Calculated properties

Nb4 S2 Se2 Ta1 (C2/m, no. 12) / DFT-LDA / bulk modulus K: 145 GPa
Al1 Cd1 Sb1 Te1 (R3m, no. 160) / derived from a search for surface states (r2SCAN+rVV10) / semi-local surface gap normalised to the bulk value, Eg,surf/Eg,bulk: 97 %